{"formula": "KPbPdF₆", "sg": "Imma", "xc": "HSE06", "largest sphere-integrated Pd moment magnitude [Bohr magnetons]": 0.62}
{"formula": "Ni₃Mn₂W(PO₄)₆", "sg": "P1", "xc": "HSE06", "largest sphere-integrated Mn moment magnitude [Bohr magnetons]": 4.24, "largest sphere-integrated Ni moment magnitude [Bohr magnetons]": 1.74, "largest sphere-integrated O moment magnitude [Bohr magnetons]": 0.16}
{"formula": "CuMg14MnO16", "sg": "P4/mmm", "xc": "HSE06", "largest sphere-integrated Mn moment magnitude [Bohr magnetons]": 4.00, "largest sphere-integrated Cu moment magnitude [Bohr magnetons]": 0.55, "largest sphere-integrated O moment magnitude [Bohr magnetons]": 0.11}
{"formula": "InTiSnCl₆", "sg": "C2", "xc": "HSE06", "largest sphere-integrated Ti moment magnitude [Bohr magnetons]": 0.82}